Crystal & System & Theory & Remark & Reaction energy per H of filling the vacancy from H2 gas (negative if favourable) (charge 0 when empty and 0 when filled, Fermi level at the conduction band minimum) [eV] & Reaction energy per H of filling the vacancy from H2 gas (negative if favourable) (charge +2 when empty and 0 when filled, Fermi level at the conduction band minimum) [eV] \\
\hline
O vacancy containing two H atoms in an a-InGaZnO4 model cooled at 270 K/ps & mean over sites & hybrid DFT (HSE06) & a learned potential made the glass; not checked against measurements & 0.16 & 0.11 \\